Formula	Symmetry	Theory	Remark	Result
LiAg3Br4	Pm-3m	HSE06 hybrid DFT	-	calculated Eg^dir 4.03 eV
LiPd5P	P4/mmm	r2SCAN meta-GGA	-	mean atomic volume 14.7 Å^3/atom
NaSb(BO3)2	R-3	r2SCAN meta-GGA	-	D_calc 4.08 g cm⁻³; cohesive energy per atom 5.51 eV per atom
PbGe2S3	P21/c	r²SCAN+rVV10	without LO-TO splitting	maximum zone-center phonon frequency (no LO-TO splitting) 329 cm⁻¹